When a freestanding sheet of Li2RuBr6 (P-31m) (2L) is calculated with HSE06+D3(BJ), the net moment is 0.2 μB per atom.
We ran BLYP on ZrNbCo4 (F-43m) (remark: doubtful) and found that its net moment is 0.0 μB per atom.
When a freestanding sheet of HfZrVS6 (P312) (layer number N = 1) is calculated with LDA, the net moment is 0.1 μB per atom.
When MnCo2Sn (Fm-3m) is calculated with r2SCAN-L, the net moment is 1.3 μB per atom. When it is measured, the saturation moment per atom is 1.24 μB (low temperature compared to Tc, SQUID magnetometry).
We ran PBEsol on a slab model of the (110) surface of holmium(III) phosphate (~10 Å thick, outermost O replaced by S) and found that its net moment is 0.6 μB per atom.
When the (010) facet of Co2PtNi3 (Amm2) (film thickness 6.4 Å) is calculated with PBEsol, the net moment is 1.1 μB per atom.
When the (10-10) facet of Ni5Al (P-62m) (film thickness 11.2 Å) is calculated with r2SCAN+rVV10, the net moment is 0.4 μB per atom.
We ran MS-PBEl on tetragonal iron hemiboride and found that its net moment is 1.5 μB per atom. When it is measured, the saturation moment per atom is 1.27 μB (extrapolated to 0 K).
We ran r2SCAN+D3(BJ) on a sheet of VSn2PtS8 (Cm) (1 layer) and found that its net moment is 0.1 μB per atom.
When ZnVO3 (Cmcm) is calculated with DD-PBE0, the net moment is 0.2 μB per atom.
When the (100) facet of MnPdP (P4/nmm) (film thickness 7.3 Å) is calculated with r2SCAN, the net moment is 1.1 μB per atom.
We ran PBEsol on VNbO4 (C2/m) and found that its net moment is 0.3 μB per atom.
When the (10-10) facet of BaRuV2O8 (P-3m1) (film thickness 14.3 Å) is calculated with r2SCAN, the net moment is 0.2 μB per atom.
When a sheet of MoTlOI4 (C2) (2 layers) is calculated with HISS (remark: not the ground state), the net moment is 0.1 μB per atom.
We ran HSE06 on a slab model of the (001) surface of CeTeCl (~8 Å thick, outermost Te replaced by S) and found that its net moment is 0.3 μB per atom.
When the (010) facet of NbMoAl6 (C2/m) (film thickness 3.9 Å) is calculated with r2SCAN, the net moment is 0.1 μB per atom.